* rhombohedral Bi2Se3 (space group R-3m), sheet, 1 layer: r2SCAN+D3(BJ) electron affinity 4.96 eV
* InSbSe3 (space group R3m, rhombohedral), two-dimensional crystal, 1L: vdW-DF-cx cleavage energy 0.35 J/m2